Simulation summary

amorphous SiO$_2$ with 4.1 OH per 100 Å² of surface, reaction O-H* + HfI4 → O-HfI3* + HI at a full inhibitor layer of trimethoxy(propyl)silane (bound by Si(nPr)(OMe)3 + H* → SiC5H13O2* + CH4O; 2.8 per nm²), 1.45 nm² cell by r2SCAN+rVV10 (remark: one patch of a glass that a learned potential made; the slab has a lower form) => transition-state H–I distance (reacting atoms) 1.63 Å, transition-state Hf–O distance (reacting atoms) 2.04 Å, transition-state O–H distance (reacting atoms) 1.92 Å, transition-state Hf–I distance (reacting atoms) 4.27 Å
amorphous HfO2 with 6.7 OH per nm², reaction [C4H9O3P]H* + HfI4 → [C4H9O3P]HfI3* + HI at a full inhibitor layer of butylphosphonic acid (bound by BuPO3H2 + OH* → PC4H10O3* + H2O; 3.3 per nm²), less one molecule per cell,, 1.19 nm² cell by r2SCAN+rVV10 (remark: one patch of a glass that a learned potential made) => transition-state H–I distance (reacting atoms) 1.78 Å, transition-state Hf–O distance (reacting atoms) 2.20 Å, transition-state O–H distance (reacting atoms) 1.44 Å, transition-state Hf–I distance (reacting atoms) 3.11 Å